Calculated properties

4H-SiC [P63mc], As on Si's site next to Cl on C's site, 4H polytype, charge +2, on the Si site with 4 C at 1.89 to 1.90 Å and the C site with 4 Si at 1.89 Å; DFT-r2SCAN; Bader charge of C (mean over 2 atoms 2.2 Å from the defect's centre): -2.26 e; Bader charge of C (one atom 2.3 Å from the defect's centre): -2.24 e; Bader charge of Si (mean over 3 atoms 3.0 Å from the defect's centre): 2.72 e; Bader charge of C (mean over 2 atoms 3.4 Å from the defect's centre): -2.72 e; Bader charge of Si (mean over 2 atoms 3.5 Å from the defect's centre): 2.73 e; Bader charge of Si (mean over 2 atoms 3.6 Å from the defect's centre): 2.72 e
SiH3CH3* dissociating into SiH2CH3* and H* on Ru/Si-terminated RuSi (CsCl type) (110) precovered with 3.1 PF3 per square nanometre, supercell area of 0.97 nm²; harmonic transition-state theory on r²SCAN+rVV10//rev-vdW-DF2 (remark: the same calculation in rev-vdW-DF2 missed its lab check on clean surfaces' barriers; it may split as it lands); log10 of the forward rate constant in s⁻¹ (200 °C): 10.8; log10 of the forward rate constant in s⁻¹ (300 °C): 11.2; log10 of the forward rate constant in s⁻¹ (400 °C): 11.5
the reaction SiHCl3* → SiHCl2* + Cl* on Si-terminated tetragonal WSi2(112) precovered with 4.8 CH3 per nm², 1.24 nm² cell; harmonic transition-state theory on RPBE//rev-vdW-DF2 (remark: the barrier may be too high, as the path starts above the reactants' lowest state; the layer rearranges into a higher form than its reference, and a lower one may exist; the reactant is unbound in this method, so this means little); log10 of the forward rate constant in s⁻¹ (200 °C): -16.0; log10 of the forward rate constant in s⁻¹ (300 °C): -11.2; log10 of the forward rate constant in s⁻¹ (400 °C): -7.8
the sublimation 1/2 In2(C7H16NO)2(tBu)4(s) → InC15H34NO(g) (C7H16NO has SMILES CC(C)(C)NCCC[O-]), molecular crystal, space group C2/c, 4 formula units per primitive cell, hypothetical packing copied from the Ga analogue, an ordered model of a disordered crystal; PBE0-D4//rev-vdW-DF2 (remark: the same calculation in rev-vdW-DF2 missed its lab check on differences between like compounds); static sublimation energy (no vibrations): 117.0 kJ/mol; sublimation enthalpy at 298 K (estimated as the static energy minus 2RT): 112.0 kJ/mol
bare TiSi2 (001) substrate (C54 phase), Si atom (bonded to 2 F, and to 2 Si of the surface) of intact adsorbed SiF2, surface concentration Γ = 0.64 nm⁻²; RPBE ΔSCF on r²SCAN+rVV10 geometries (remark: its lab check passed, but had no case like this; the thin slab distorts; the surface is metastable, as it has a lower form; a bond of the surface opens); core-level Si 2p3/2 binding energy (from the Fermi level, calibrated to one measured line): 100.72 eV; core-level Si 2p3/2 binding-energy shift (relative to the substrate's own line): 1.64 eV
Ta4N5 [No. 87], In replacing Ta (InTa), element-rich limits at μ_i = μ_i(pure element) or where a vacancy formation energy reaches zero, other compounds neglected; optB86b-vdW on r²SCAN geometries (remark: not checked against measurements); solution energy (Ta-rich, In from bulk In): 4.78 eV; solution energy (N-rich, In from bulk In): 2.22 eV
the aqueous cleavage of the Si-Ge bond of SiH2(GeH3)-GeH3 (a cluster model of SiGe) by HF2⁻, 2 further explicit waters, etchant at 1 mol/L, an alternative to the lowest path found, associative path; PBE0-D3(BJ)/SMD//B3LYP-D4 (remark: this method missed its lab check; ωB97M-V's barriers for Ge and SiGe are far above those from measured etch rates); Gibbs energy barrier at 25 °C (largest rise from the reactants or any minimum reached first): 100.5 kJ/mol
oxygen vacancy close to the Si(001)–SiO2 interface in structural model 3, 5.7 Å into the amorphous SiO2 from interface 1, total charge 0, reaction: Si-Si + NH3 → Si-NH2 + H-Si; HISS + transition-state theory with a kT/h prefactor (remark: one path at one site in one model; an end point may not be fully relaxed; may include a change elsewhere in the stack; not checked against measurements); log10 of the zero-point-corrected forward rate per second (at 125 °C): 3.0; log10 of the zero-point-corrected forward rate per second (at 400 °C): 7.3; log10 of the zero-point-corrected reverse rate per second (at 125 °C): -18.9; log10 of the zero-point-corrected reverse rate per second (at 400 °C): -5.7
hydroxylated α-Al2O3(0001) (15.3 bridging OH/nm²), surface O atom (bonded to 2 Al, and to W of the adsorbate; level with the adsorbate-free surface's top heavy atom) beside the adsorbed product of the step O-H* + O-WCl4* → (O)2WCl3* + HCl (earlier: WCl5 binds at O-H and loses Cl as HCl), surface concentration Γ = 0.73 nm⁻²; PBEsol ΔSCF on r²SCAN+rVV10 geometries (remark: its lab check passed, but had no case like this; the product may have lower forms); core-level O 1s binding energy (from the vacuum level of the adsorbate-free surface, calibrated to one measured line): 534.40 eV; core-level O 1s binding-energy shift (relative to the substrate's own line): 0.06 eV
InP [F-43m], Ge on P's site at the In core of the 90° Shockley partial, Burgers vector 1/6⟨112⟩, line along ⟨110⟩, glide plane (111), core structure: glide set, with the double-period reconstruction, one defect per 16.7 Å of line; DFT-r2SCAN; distance from Ge to its nearest atom (in the bulk, charge -1): 2.56 Å; Löwdin charge of Ge (in the bulk, charge -1): -0.38 e
step HfI4* + SiI3* → HfI3* + SiI4* on the Si-terminated (210) facet of HfSi (axes b < c < a); harmonic transition-state theory on r²SCAN+rVV10//rev-vdW-DF2 (remark: the same calculation in rev-vdW-DF2 missed its lab check on barriers; an adsorbate has partly split; close to its periodic image, so may depend on the cell's size; the barrier may be too low, as DFT didn't follow the whole path; a much lower path may exist); log10 of the forward rate constant in s⁻¹ (200 °C, per site at unit coverages): -2.1; log10 of the forward rate constant in s⁻¹ (300 °C, per site at unit coverages): 0.4; log10 of the forward rate constant in s⁻¹ (400 °C, per site at unit coverages): 2.1
Tl-substituted InGaZnO4 (R3m, 25% of the Zn sublattice, 3.1×10²¹ cm⁻³), non-SOC calculation, crystal with distinct Ga and Zn layers, ordered array of charge-neutral dopants, undoped lattice constants from r2SCAN; TASK on r²SCAN geometries (remark: not checked against measurements; its carriers are neither clearly free nor bound); mean energy of the majority-spin Tl s level in the conduction band (above the valence band edge): 2.96 eV; bottom of the majority-spin Tl s level in the conduction band (above the valence band edge): 2.23 eV; top of the majority-spin Tl s level in the conduction band (above the valence band edge): 3.24 eV; filling of the majority-spin Tl s level in the conduction band: 72 %; share on Tl of the majority-spin Tl s level in the conduction band: 38 %
clean (100) surface of germanium with p(2×2) ordering of buckled dimers, O atom (bonded to C and Si, and to Ge of the surface) of intact adsorbed SiMe3(OMe), surface concentration Γ = 0.78 nm⁻²; PBEsol ΔSCF on r²SCAN+rVV10 geometries (remark: its lab check passed, but had no case like this); core-level O 1s binding energy (from the vacuum level of the adsorbate-free surface, calibrated to one measured line): 537.90 eV
Co(CH2CHCH2)(CO)2* → Co(CH2CHCH2)(CO)* + CO* on Co/Si-terminated CoSi2(110); harmonic transition-state theory on r²SCAN+rVV10//rev-vdW-DF2 (remark: the same calculation in rev-vdW-DF2 missed its lab check on barriers; the saddle is mainly another motion than the bond's breaking); log10 of the forward rate constant in s⁻¹ (200 °C): 6.5; log10 of the forward rate constant in s⁻¹ (300 °C): 7.6; log10 of the forward rate constant in s⁻¹ (400 °C): 8.4; log10 of the backward rate constant in s⁻¹ (300 °C, per site at unit coverages): 3.3
monoclinic hafnium oxide, In–Li complex (In_Hf–Li_i), charge +1, spin 1/2, about C1 symmetry, nucleus: O with 2 Hf at 2.06 to 2.13 Å, 1 Li at 2.13 Å and 1 In at 2.15 Å, 4.95 Å from the atom with the most spin; r²SCAN on HSE06 geometries (remark: the sign means little, as η is near 1); quadrupole coupling eQVzz/h of ¹⁷O: -2.19 MHz
bare, unpassivated NiSi(010) (space group No. 62, Pnma setting, b shortest), surface Ni atom (bonded to H and 4 Si, and to C and B of the adsorbate; 0.2 Å above the adsorbate-free surface's top heavy atom) beside intact adsorbed BMe3, surface concentration Γ = 0.89 nm⁻²; RPBE ΔSCF on r²SCAN+rVV10 geometries (remark: its lab check passed, but had no case like this; the thin slab distorts; the surface is metastable, as it has a lower form); core-level Ni 2p3/2 binding-energy shift (relative to the substrate's own line): -0.57 eV
amorphous Ga2O3, O atom (bonded to 3 Ga; 3.21 Å from the defect) at an O vacancy with one H 3.0 Å away (charge -1; as H on metal; the missing O was bonded to 3 Ga; the metals nearest to the vacant site are Ga at 1.0 Å, Ga at 1.8 Å, Ga at 2.5 Å, Ga at 3.0 Å and Ga at 3.2 Å); DFT-r2SCAN (remark: not checked against measurements; a learned potential made the glass; metals trap two of the electrons; includes a lasting rearrangement of the glass; without the cell's charged background, about 0.2 eV higher per unit of positive charge; with the core hole its sign may differ); initial-state O 1s binding-energy shift (relative to its element's mean in the defect-free film): -0.26 eV; initial-state O 1s binding-energy shift (relative to the same atom without the defect): -0.35 eV
gaseous InMe2(hfac), name: (hexafluoroacetylacetonato)dimethylindium; binary-encounter-Bethe (BEB) theory on G0W0 levels//ωB97X-D3(BJ) (remark: this method missed its lab check); peak total electron-impact ionization cross section: 28.4 Å²
Ge interstitial near the interface between HfO2/SiO2 and Si0.75Ge0.25(001) strained to Si, 2.3 Å into the amorphous SiO2 from interface 4, the lower (001) face of Si0.75Ge0.25 against SiO2, bonded to 3 O at charge +2, bonded to 1 H + 1 O + 1 Si at charge 0; TASK (remark: one site in one model; shallow levels aren't counted; the defect moves or rebonds away from this site); stable charge across the gap of Si0.75Ge0.25: 0.00 e
gas-phase dissociative ionization e⁻ + LaCp2(SH) → LaCp(SH) + Cp⁺ + 2 e⁻; PBE0-D3(BJ)//ωB97X-D3(BJ) (remark: not checked against measurements); thermochemical threshold energy at 0 K: 12.57 eV
a-InGaZnO (In:Ga:Zn = 3:1:1) with one O atom replaced by Cl; DD-PBE0 (remark: a learned potential made the glass; not checked against measurements; a lower hop is often missed; one hop doesn't show how mobile it is); standard deviation over sites of the lowest single-hop barrier (charge +1, Cl moves to another place): 0.88 eV
surface reaction CH3F_ads → CH3_ads + F_ads on single-crystal Co(0001); rev-vdW-DF2 (remark: this method missed its lab check; the barrier may be too low, as DFT didn't follow the whole path); activation barrier from the adsorbed reactant: 1.07 eV; energy of the transition state relative to the gas-phase reactant: 0.85 eV
AlH3(N(CH3)3) adsorbed on Ru(0001) precovered with 3.1 Me-amd per nm², 1.59 nm² cell, Me-amd: N,N'-dimethylacetamidinate; optB88-vdW//rev-vdW-DF2 (remark: the same calculation in rev-vdW-DF2 missed its lab check on clean surfaces); adsorption energy (negative if bound): -2.12 eV
TiSi [Pnma], S trapped at a vacancy of Ti, S next to 1 Si and 4 Ti, host Si displaced off the lattice sites, including the vacancy's formation, S taken from S2 gas, removed Ti referred to the pure element; RPBE on rescaled r²SCAN geometries (remark: not checked against measurements); solution energy (without zero-point energy): 2.76 eV; solution energy (with zero-point energy from r2SCAN): 2.79 eV
OsAl [Pm-3m], Co on Al's site; PBEsol on r²SCAN geometries; magnetic moment of Co: 0.75 μB
RuAl [Pm-3m], F-O pair (F off-centre on a vacant Ru site and interstitial O), CsCl type structure, 108-site supercell, 2.90 Å apart, sharing no host neighbours, F beside 2 Al, O beside 2 Al; RPBE on rescaled r²SCAN geometries (remark: not checked against measurements; may include binding to the vacancy beside F); binding energy (positive if they attract): 1.184 eV
platinum [No. 225], Se substituting for Pt at the unstable stacking fault for 1/6[11-2] slip on (111); PBEsol on r²SCAN geometries (remark: not checked against measurements; a lower structure may be missing); segregation energy (on the site nearest the fault plane, negative if bound): -0.222 eV
amorphous In-Ga-Zn oxide (In:Ga:Zn = 1:3:6), Zn atom (with a share of the trapped electrons; neighbours O at 1.93, 2.06 and 2.09 Å; nearest metal Ga at 2.47 Å; 1.67 Å from the defect) at an O vacancy holding one H (charge -1; as H on metal; the missing O was bonded to 1 Ga and 3 Zn; nearest metals Zn at 1.7 Å, Ga at 1.8 Å, Zn at 2.1 Å, Zn at 2.1 Å and Ga at 3.4 Å); HSE06 on r²SCAN geometries (remark: such values missed their lab check; a learned potential made the glass; it may ionize in a larger cell; metals trap two of the electrons, and in HSE06 such forms are almost never as stable as charge +1); quadrupole coupling C_Q of ⁶⁷Zn: 15.7 MHz; field-gradient asymmetry η: 0.19
HCl-mediated Ge–O bond cleavage in Ge(GeH3)2(OH)–OGeH3 in water, a cluster model of germanium's native oxide, 3 more waters included explicitly, 1 mol dm⁻³ etchant with its components already associated, proceeds associatively; ωB97M-V/C-PCM//B3LYP-D4 (remark: this method missed its lab check; in ωB97M-V/SMD it lies below a neighboring minimum, so is no barrier from that side); Gibbs energy of the second transition state relative to the separated reactants (Ge-O breaks, 25 °C): 3.5 kJ/mol
the reaction Si(CH3)2* → SiCH3* + CH3* on Al/Cu-terminated θ-CuAl2(101); r²SCAN+rVV10//rev-vdW-DF2 (remark: not checked against measurements); reaction energy (each species adsorbed separately): 0.17 eV
α-cristobalite SiO2(101) surface with 4.9 single silanol groups per nm², band of the wag of OH2 bonded to Mg (mixed with the rock of OH2 bonded to Mg; skeletal bend at Si bonded to four O; one mode per cell) at the reacting site before the step Mg-O-H* + HfCl4 → Mg-O-HfCl3* + HCl (earlier: MgCp2 binds at O-H and loses Cp as CpH, then H2O replaces the grafted group's Cp with OH, releasing CpH), 1.6 nm² surface cell; DFT-PBEsol (remark: not checked against measurements; other bonds also changed, which the equation doesn't show); infrared intensity (per cell, field normal to the surface): 89 km/mol
SiO2/4H-SiC stack with (0001) and (000-1) interfaces, C atom (bonded to 3 Si at 1.77 to 1.79 Å; 2.4 Å from the defect's centre; 1.0 Å into the 4H-SiC from the interface at the Si face (0001) of 4H-SiC) at a Si vacancy with added 2 H (charge -2; 3.4 Å into the 4H-SiC from the interface at the Si face (0001) of 4H-SiC) in a stack; HSE06 ΔSCF (remark: atoms' shifts narrowly missed their lab check; one small model of the interface); core-level C 1s binding-energy shift (relative to the mean line inside the 4H-SiC without the defect): -2.48 eV